Cs₂CaSnO₄ (space group P2/m) by PBEsol+D3(BJ) (remark: doubtful: it includes the strain energy of another functional's geometry) -> formation energy -2.02 eV/atom